First-principles data

amorphous phase of InGaZnO$_4$ (3 K/ps quench), Zn atom (bonded to 4 O; 2.29 Å from the defect) at interstitial H (charge -1; as a hydroxyl; nearest metals Zn at 2.3 Å, Zn at 2.5 Å, In at 2.6 Å, In at 2.6 Å and Ga at 3.0 Å) / r²SCAN (remark: such values missed their lab check; a learned potential made the glass; it may ionize in a larger cell; metals trap two of the electrons, and in HSE06 such forms are almost never as stable as charge +1) / ⁶⁷Zn quadrupole coupling constant (C_Q): 20.9 MHz / η$_Q$: 0.56